PtY5Te4 in #69, Sc_Y (next to 6 Te), site fraction 1/15 by PBEsol => N(E) within ~0.4 eV of E_F 0.583 states/eV per atom
GaNi2La2 in #65, Va_Ni^{0}, 30-atom supercell, referenced to the pure elements by PBEsol => energy of formation 0.68 eV